{"compound": "Ti5Si3", "space_group": "P63/mcm", "system": "Fe substituting for Ti (15-fold site), 1 in 20", "method": "HSE06", "remark": "doubtful: it includes the strain energy of another functional's geometry", "ΔE_sub [eV]": 1.83}
{"compound": "bcc Ta", "system": "Hf substitutional, site fraction 1/32", "method": "PBEsol", "ΔE_sub [eV]": 0.35}
{"compound": "Y2Se2Te", "space_group": "Immm", "system": "Sb dopant on a Te site, site fraction 1/7", "method": "vdW-DF-C09", "remark": "doubtful: it includes the strain energy of another functional's geometry", "ΔE_sub [eV]": 1.92}
{"compound": "ScNi9Ge2", "space_group": "P4/mmm", "system": "Sn dopant on a Ge site, site fraction 1/8", "method": "r2SCAN", "ΔE_sub [eV]": 0.59}
{"compound": "NbIr3", "space_group": "Pm-3m", "system": "Ru dopant on a Nb site, site fraction 1/8", "method": "SevenNet-l3i5 (machine-learned potential)", "ΔE_sub [eV]": 2.35}
{"compound": "YRuAl11", "space_group": "C2/m", "system": "Sc dopant on an Y site, site fraction 1/4", "method": "r2SCAN", "ΔE_sub [eV]": 0.78}
{"compound": "Sc4Ge3", "space_group": "I-43d", "system": "Si dopant on a Ge site, site fraction 1/12", "method": "HSE06", "ΔE_sub [eV]": 0.31}
{"compound": "Bi3TaO7", "space_group": "C2221", "system": "Mo dopant on a Ta site, site fraction 1/4", "method": "r2SCAN", "ΔE_sub [eV]": 3.88}